## RbTe (space group P-62m)
r2SCAN+rVV10 results
magnetization M: 0.00 μB per atom